First-principles data

[DFT-r2SCAN] TiB (Cmcm): average QTAIM atomic volume of Ti = 9.7 Å^3, average QTAIM atomic volume of B = 11.4 Å^3
[DFT-HSE06] PbAg₂F₆ (P1̄): calculated bandgap = 2.34 eV
[DFT-r2SCAN] RhNiW (Imm2): perceptual lightness L* = 82, color coordinate a* = 1, yellowness (b*) = 1, chroma C* = 1
[DFT-r2SCAN] Pt₂Pd₃Sc₄ (C2/m): density of states at the Fermi level with spin-orbit coupling = 0.50 per eV per atom
[DFT-r2SCAN] Ca3Mg3Zn8 (Immm): worst-axis resistivity scaling figure of merit ρ_0 × λ = 20.5 ×10⁻¹⁶ Ω m²
[DFT-r2SCAN] Al₈Y₃Sr (R3m): ε_2^inter(0.5 eV) = 71, ε_2^inter(0.75 eV) = 43, ε_2^inter(1 eV) = 28, ε_2^inter(1.25 eV) = 24, ε_2^inter(1.5 eV) = 25, ε_2^inter(2 eV) = 30
[DFT-r2SCAN] In₃Zr₄Sc₂N₃ (C2/c): Sc 3d electron count per atom (filled states) = 1.7, occupied Sc 3d band center relative to the Fermi level = -2.47 eV, Zr 4d electron count per atom (filled states) = 2.7, occupied Zr 4d band center relative to the Fermi level = -2.72 eV, In 5s electron count per atom (filled states) = 1.2, occupied In 5s band center relative to the Fermi level = -5.54 eV
[DFT-r2SCAN] La4Cu3O4S4 (I-42m): compression modulus = 82 GPa